| Formula | System | Theory | Remark | Thermodynamic energy threshold E_thr at 0 K [eV] |
|---|---|---|---|---|
| SbCl2⁺ + H + 2e⁻ channel in electron ionization of gaseous SbHCl2 | - | CCSD(T)//ωB97X-D3(BJ) | not checked against measurements | 10.89 |
| reaction C2H5F(g) + e⁻ → CH2F⁻(g) + CH3(g) | parent molecule: fluoroethane | B2GP-PLYP-D3(BJ)//ωB97X-D3(BJ) | not checked against measurements | 3.73 |
| the gas-phase ion-pair formation e⁻ + Al(GeH3)Cl2 → Al(GeH3)Cl⁺ + Cl⁻ + e⁻ | - | CCSD(T)//ωB97X-D3(BJ) | not checked against measurements | 8.28 |
| dissociative electron capture by gaseous IrOF4 to give IrOF3⁻ and atomic fluorine | - | B2GP-PLYP-D3(BJ)//ωB97X-D3(BJ) | not checked against measurements; a ground state's spin is unsure | -1.37 |
| gas-phase dissociative electron attachment e⁻ + Rh(thd)(CO) → Rh(CO)⁻ + thd | thd: 2,2,6,6-tetramethyl-3,5-heptanedionato | B2GP-PLYP-D3(BJ)//ωB97X-D3(BJ) | not checked against measurements | 2.03 |
| gas-phase reaction e + TeBr(NH2) → NH2⁺ + TeBr + 2e | - | PBE0-D3(BJ)//ωB97X-D3(BJ) | not checked against measurements | 13.36 |
| CHCl⁺ + Br + 2e⁻ channel in electron ionization of gaseous CHClBr | - | B2GP-PLYP-D3(BJ)//ωB97X-D3(BJ) | not checked against measurements | 12.01 |
| gas-phase dissociative ionization e⁻ + GeF4(thf) → GeF4 + THF⁺ + 2 e⁻ | thf: tetrahydrofuran | r2SCAN-D4//ωB97X-D3(BJ) | not checked against measurements | 9.57 |
| dissociative electron capture by gaseous MoO2ClI to give MoO2Cl⁻ and atomic iodine | - | CCSD(T)//ωB97X-D3(BJ) | not checked against measurements; some of this molecule's thresholds have a large triples correction; a ground state's spin is unsure | 0.44 |
| gas-phase reaction e + W(CO)3(N2) → N2⁺ + W(CO)3 + 2e | - | r2SCAN-D4//ωB97X-D3(BJ) | not checked against measurements | 16.81 |
| gas-phase dissociative electron attachment e⁻ + Cu(dmap) → Cu + dmap⁻ | dmap: 1-dimethylamino-2-propoxo | PBE0-D3(BJ)//ωB97X-D3(BJ) | not checked against measurements | 1.15 |
| gas-phase dissociative ionization e⁻ + ZnMe(SiMe3) → ZnMe⁺ + SiMe3 + 2 e⁻ | - | B2GP-PLYP-D3(BJ)//ωB97X-D3(BJ) | not checked against measurements | 10.10 |
| gas-phase dissociative electron attachment e⁻ + (SiMe2OMe)2O → CH3Si(O)(CH3)OCH3⁻ + SiMe2(OMe) | parent molecule: 1,3-dimethoxytetramethyldisiloxane | PBE0-D3(BJ)//ωB97X-D3(BJ) | not checked against measurements | 2.85 |
| gas-phase ion-pair formation e⁻ + Ru(allyl)I(CO) → Ru(allyl)I⁻ + CO⁺ + e⁻ | - | B2GP-PLYP-D3(BJ)//ωB97X-D3(BJ) | not checked against measurements | 14.45 |
| gas-phase dissociative ionization e⁻ + (CF3)2C=CH2 → CF3CCH2 + CF3⁺ + 2 e⁻ | parent molecule: hexafluoroisobutene | B2GP-PLYP-D3(BJ)//ωB97X-D3(BJ) | this method's mean absolute error is over its lab check's limit | 13.53 |
| gas-phase dissociative ionization e⁻ + RuCpMe(CO)2 → RuCpMe(CO)⁺ + CO + 2 e⁻ | - | B2GP-PLYP-D3(BJ)//ωB97X-D3(BJ) | not checked against measurements | 9.62 |
| gas-phase negative ion formation via e⁻ + CHClI → CHI + Cl⁻ | - | PBE0-D3(BJ)//ωB97X-D3(BJ) | not checked against measurements; a ground state's spin is unsure | 0.46 |
| gas-phase dissociative ionization e⁻ + BH(OtBu) → B(OtBu)⁺ (as loosely held pieces) + H + 2 e⁻ | - | r2SCAN-D4//ωB97X-D3(BJ) | not checked against measurements | 10.37 |
| gas-phase dissociative ionization e⁻ + MoCp(allyl) → MoCp⁺ + allyl + 2 e⁻ | - | PBE0-D3(BJ)//ωB97X-D3(BJ) | not checked against measurements; a ground state's spin is unsure | 9.40 |
| gas-phase dissociative ionization e⁻ + ZnMe(iBu) → Zn(iBu)⁺ + CH3 + 2 e⁻ | - | ωB97M-V//ωB97X-D3(BJ) | not checked against measurements | 9.88 |
| gas-phase negative ion formation via e⁻ + SiOF2 → SiOF + F⁻ | - | ωB97M-V//ωB97X-D3(BJ) | not checked against measurements | 2.82 |
| the gas-phase dissociative ionization e⁻ + AlF(OH)2 → AlF(OH)⁺ + OH + 2 e⁻ | - | PBE0-D3(BJ)//ωB97X-D3(BJ) | not checked against measurements | 13.29 |
| the gas-phase dissociative electron attachment e⁻ + CuF(vtms) → CuF⁻ + SiMe3(vinyl) | vtms: vinyltrimethylsilane | r2SCAN-D4//ωB97X-D3(BJ) | not checked against measurements | 0.92 |
| reaction SiCl(OH)2(g) + e⁻ → SiCl(OH)⁻(g) + OH(g) | - | ωB97M-V//ωB97X-D3(BJ) | not checked against measurements | 2.93 |